At the PET-OMat-S (machine-learned potential) level, Hg3MgSe2Te2 in P3m1, No. 156 shows a G_VRH of 12.87 GPa, an aggregate Young's modulus Y (VRH) of 34.57 GPa, a C11 of 55.67 GPa, a C12 of 30.58 GPa, a C13 of 24.69 GPa and a C33 of 59.98 GPa. At the PET-OMat-S (machine-learned potential) level, Li2NbO6Sb in R-3, No. 148 (uniaxially strained by -2% along [11-20]) shows a mean atomic volume of 10.8 Å³ per atom. According to DFT (PBE), CdO6Rb2Se2 in R-3m, No. 166 (remark: doubtful) has a direction-averaged hole mass mh (harmonic mean) of 7.298 mₑ. At the DFT (PBE) level, Hf3O8Zr in Amm2, No. 38 (ε_biax = +0.8% in the (001) plane) shows a strain energy of 2.267 meV per atom and an average of the two in-plane principal stresses (tension taken as positive) of 4.352 GPa. According to RPBE, GaMn in Pm-3m, No. 221 (remark: not the ground state; doubtful) has a mean density of states in a window of roughly ±0.4 eV centred on EF of 0.847 states/eV per atom. According to DFT (PBE), Na2O in Pn-3m, No. 224 (remark: without LO-TO splitting) has a maximum zone-center phonon frequency (no LO-TO splitting) of 418 cm-1. According to DFT (PBE), Ga2InSb3 in P3m1, No. 156 has a mean atomic volume of 32.2 Å³ per atom. According to DFT (PBE), CoCuNi2 in R3m, No. 160 (ε = +2.4% along [11-20], all other strain components zero) has a calculated VBM–CBM gap of 0.00 eV. According to PET-MAD-S 1.6 (machine-learned potential), alpha-cristobalite O2Si in P43212, No. 96 (shear strain of +6.75% between the [001] and [100] directions) has a strain energy of 14.10 meV per atom and a σ_shear of 4.484 GPa. At the r²SCAN+rVV10 level, B2O7SrTi2 in R32, No. 155 shows a largest on-site spin moment of 0.933 μ_B. At the SevenNet-l3i5+D3(BJ) (machine-learned potential) level, ORbTl in P4/nmm, No. 129 shows a mean atomic volume of 31.9 Å³ per atom. According to DFT (PBE), PbSn4 in I-4m2, No. 119 has a ΔEf of 0.06 eV atom⁻¹.